Task: estimate the GGA-PBE result for Sc2YInN4 (space group Pmm2).
Answer: electron band mass 0.27 m₀

Task: estimate the HSE06@PBE result for wurtzite MgO (uniaxial strain ∥ [0001]: +1.6%).
Answer: computed Eg 5.1 eV
In the lab, unstrained MgO (rock-salt, Fm-3m) shows a band gap of 7.8 eV (approximate).

Q: What does GGA-PBEsol give for antifluorite Li2Te (space group Fm-3m, No. 225) (remark: without LO-TO splitting)?
A: The highest phonon wavenumber at q = 0 (without LO–TO splitting) is 305 1/cm.

Q: What does GGA-PBEsol give for Nb2AsP (space group Pc) (+3% biaxial strain in the (001) plane)?
A: The unit-cell edge length a is 4.926 Å, the unit-cell parameter b is 9.842 Å, the c-axis length is 6.089 Å, the density ρ is 7.180 g cm⁻³, the nearest-neighbor distance averaged over all atoms is 2.557 Å and the shortest bond length from As to its first coordination sphere is 2.582 Å.

Q: What does PET-OMat-S (machine-learned potential) give for Zn2GeSiN4 (space group Pc) (-1.5% uniaxial strain along [001])?
A: The V/N is 11 Å³/atom.

Q: What does PBE+U give for Ni1 O4 Zn1 Zr1 (space group C2, No. 5)?
A: The largest single-site spin moment (m_max) is 1.820 μB.

Task: estimate the GGA-PBEsol result for Ca1 Ge1 Li2 O4 (space group I-42m, No. 121) (ε_biax = -1% in the (001) plane).
Answer: strain along the (001) plane normal 1.674 %

Task: estimate the r2SCAN+rVV10 result for Hg3 Se1 Te2 (space group P3m1, No. 156) (uniaxial strain ∥ [0001]: -3.6%).
Answer: strain energy 6.865 meV atom⁻¹ and uniaxial stress (tension positive) -1.760 GPa

Q: What does GGA-PBEsol give for Mg1 O6 Sc2 Zr1 (space group P2_1/c, No. 14)?
A: The formation energy per atom is -3.4 eV/atom.

Task: estimate the HSE06@PBE result for ordered Cd0.5Zn0.5S (space group P-6m2, No. 187) (starting from the Amm2 structure).
Answer: computed minimum direct energy gap 1.851 eV

Q: What does r2SCAN+rVV10 give for Ag1 Au2 Sb1 (space group Amm2, No. 38) (remark: doubtful)?
A: The N(E) within ~0.2 eV of EF is 0.292 states/eV per atom.

Task: estimate the PET-OMat-S (machine-learned potential) result for Al1 Co1 Ir1 Ti1 (space group Pmmm, No. 47).
Answer: GH 80.03 GPa, E_VRH 210.2 GPa, ν_VRH 0.313, polycrystalline longitudinal elastic wave velocity vl 5.451 km/s, transverse acoustic velocity vT in polycrystalline form 2.842 km/s and θD from elastic constants 396.1 K